Calculated properties

r2SCAN molecular dynamics run on fluorinated (-111)-oriented surface of monoclinic-phase HfO2 with fluorine at 18.3 atoms per square nanometre, one impact of a neutral 50 eV Ar atom, θ = 0°, impact point 0.1 Å from the uppermost Hf atom, impact parameter 0.54 Å to an F at +1.8 Å and 0.10 Å to an Hf at 0 Å relative to the top, Ts = 0 K (remark: the total energy wasn't well conserved; one trajectory, not a mean) finished: end-of-run kinetic energy of the non-escaping atoms at t = 528 fs = 6.20 eV, end-of-run PE gain (after 528 fs) = 14.51 eV, accumulated damping loss E_damp to the surrounding solid at the last time step (t = 528 fs) = 16.17 eV
r2SCAN molecular dynamics run on rearranged configuration of F- and NH-bearing amorphous Si3N4, one impact of a neutral 50 eV Ar atom, at 30° polar incidence onto a 0 K slab, trajectory passing 0.63 Å from N 1.0 Å below the top and 1.27 Å from H 0.8 Å below the top (remark: the slab is thin for this impact; one trajectory, not a mean; a learned potential made the glass) finished: end-of-run kinetic energy of the non-escaping atoms at t = 315 fs = 7.63 eV, end-of-run PE gain (after 315 fs) = 18.18 eV, accumulated damping loss E_damp to the surrounding solid at the last time step (t = 315 fs) = 22.01 eV
r2SCAN molecular dynamics run on bare (111) face of Cu, one impact of a neutral 75 eV Ar atom, incident along the surface normal, impact point 0.1 Å from the centre of the widest gap among the topmost atoms, path 1.36 Å from one top Cu and 1.47 Å from another top Cu, substrate at 0 K (remark: one trajectory, not a mean) finished: end-of-run kinetic energy of the non-escaping atoms at t = 405 fs = 10.80 eV, end-of-run PE gain (after 405 fs) = 17.46 eV, accumulated damping loss E_damp to the surrounding solid at the last time step (t = 405 fs) = 42.46 eV
r2SCAN molecular dynamics run on H-passivated Si(111) (one H per top-layer Si), one impact of a neutral 25 eV Ar atom, θ = 0°, impact point 0.1 Å from the uppermost Si atom, impact parameter 0.10 Å to an H at +1.5 Å and 0.10 Å to an Si at 0 Å relative to the top, Ts = 0 K (remark: one trajectory, not a mean) finished: end-of-run kinetic energy of the non-escaping atoms at t = 368 fs = 1.42 eV, end-of-run PE gain (after 368 fs) = 11.32 eV, accumulated damping loss E_damp to the surrounding solid at the last time step (t = 368 fs) = 4.91 eV
r2SCAN molecular dynamics run on free sheet of graphene, one impact of a neutral 5 eV F atom, incident along the normal, aimed at a point 0.1 Å from the highest C atom, on a line that passes 0.10 Å from C at the top and 1.36 Å from C at the top, slab at 0 K (remark: the total energy wasn't well conserved; an atom too slow to escape was removed all the same; one trajectory, not a mean) finished: end-of-run kinetic energy of the non-escaping atoms at t = 126 fs = 2.24 eV, end-of-run PE gain (after 126 fs) = 2.84 eV, accumulated damping loss E_damp to the surrounding solid at the last time step (t = 126 fs) = 0.25 eV